Computed values

NbLiO2 (P63/mmc, No. 194), -1.2% uniaxial deformation along [11-20] by DFT-PBEsol -> calculated smallest direct gap 1.588 eV